Calculated properties

- substitutional Cl at the Ni site of the Σ5 (310)[001] symmetric tilt grain boundary in CsCl-type NiAl, substituting for Ni 1.3 Å from the boundary plane, one solute atom per 0.78 nm²: r²SCAN (remark: not checked against measurements; the solute relaxes over 1 Å off that site) segregation energy from a substitutional site in bulk NiAl (negative if bound) -1.20 eV